| Formula | Space group | Theory | Average bond length from Ni to its 8 closest atoms [Å] |
|---|---|---|---|
| Mg4Sc4CoNi | Cmmm | r²SCAN | 2.722 |